Calculated properties

At the r²SCAN level, Rh4ZnSi2 (P4/mmm) shows a product of λ and the phonons' mean square energy in r2SCAN of 106 meV² and a logarithmic mean energy of the phonons that couple in r2SCAN of 19.2 meV. According to r²SCAN, YTa2Al4 (I4/mmm) has a product of λ and the phonons' mean square energy in r2SCAN of 155 meV² and a logarithmic mean energy of the phonons that couple of 19.0 meV.